DFT results

1. Cu(111) (clean surface), reaction [C6H6N]* + Ru(EtCp)2 → EtCp* + [C6H6N]Ru(EtCp) (Ru(EtCp)2 = bis(ethylcyclopentadienyl)ruthenium) at a full inhibitor layer of aniline (bound by aniline → C6H6N* + ½ H2; 5.4 per nm²), less one molecule per cell,, 1.48 nm² cell: rev-vdW-DF2//r²SCAN+rVV10 (remark: not checked against measurements; a higher saddle may lie on the way; a surface atom is drawn up, over an unknown barrier; an inhibitor lifts off the surface, over an unknown barrier; from a constrained structure, not a true saddle; the products lie above the transition state) apparent barrier (transition state vs. separated reactants) 3.15 eV
2. clean TiN(100) surface, reaction AlHMe2 → C2H6Al* + H* (by C-H scission, on the surface's metal atoms; AlHMe2 = hydridodimethylaluminium) at a full inhibitor layer of butanethiol (bound by BuSH → C4H9S* + ½ H2; 5.6 per nm²), 1.78 nm² cell: rev-vdW-DF2//r²SCAN+rVV10 (remark: not checked against measurements; an unconfirmed saddle; other bonds change too; the inhibitors move aside, over an unknown barrier; the reference layer relaxed to a lower form) apparent barrier (transition state vs. separated reactants) 1.91 eV, increase in TS energy caused by the inhibitor, relative to the uninhibited surface, each at its best site 2.30 eV